With PET-OMat-S (machine-learned potential), we obtain for PdNiSn in P42/mmc a polycrystalline shear modulus in the Voigt-Reuss-Hill approximation of 28.38 GPa, a VRH Young's modulus of 78.71 GPa, a single-crystal elastic constant C11 of 185.7 GPa, a single-crystal elastic constant C12 of 38.67 GPa, a single-crystal elastic constant C13 of 109.8 GPa and a single-crystal elastic constant C33 of 187.1 GPa.
Calculations on La6LuScO2 in Fm-3m with r2SCAN yield a calculated density of 6.617 g/cc, a mean nearest-neighbour distance of 2.786 angstrom, a length of lattice vector a of 10.29 angstrom and a ⟨d⟩ from the La site to its 2 NNs of 2.572 angstrom.
Calculations on SrMgAl4 in P6/mmm (+1% uniaxial strain along [11-20]) with r2SCAN yield a cell parameter along the c axis of 7.307 angstrom and a maximum first-shell Sr–neighbour separation r_max of 3.654 angstrom.
With optB88-vdW, we obtain for V2RhSi2 in P4/mbm a heat of formation of -0.46 eV atom⁻¹.
With PET-MAD-S 1.6 (machine-learned potential), we obtain for InAl3As4 in P-43m ([001] axis strained uniaxially by +1.6%) a volume per atom of 24.3 Å3/atom.
Calculations on InAl4BiSb4 in Cm with HSE06 yield a calculated band gap of 1.39 eV.
With PBEsol, we obtain for ScAgTiS4 in Imma a bulk modulus K of 84 GPa.
With PBEsol, we obtain for Ti4AgAl3 in I4/mmm a resistivity ρ at 300 K of 26.8 uOhm cm.
Calculations on Ba2CoZnN in P4/mmm with r2SCAN yield a bulk modulus K of 58 GPa.
With LDA, we obtain for HfIr2Zn in P4/mmm a heat of formation of -0.75 eV atom⁻¹.
Calculations on MgYPdRh in F-43m with r2SCAN yield a heat of formation of -0.75 eV atom⁻¹.
Calculations on Ni2AuCd in P4/mmm ([100] axis strained uniaxially by +0.5%) with BEEF-vdW yield a calculated band gap of 0.00 eV.